First-principles data

We ran r²SCAN on ordered Hf0.5Zr0.5NbO4 [No. 38] and found that its average volume per atom is 10.8 Å^3/atom.

When Ti3VSi2Ge2 [Pmmm] is calculated with r²SCAN, the average volume per atom is 14.8 Å^3/atom.